DFT results

Compound, Space group, Method, Result
ordered Hg0.5Cd0.5Se0.5S0.5, Cc, r²SCAN+rVV10, formation energy per atom -0.48 eV/atom
Ac2ZnIn, Fm-3m, DFT-r2SCAN, shear modulus 21 GPa; tensile modulus 53 GPa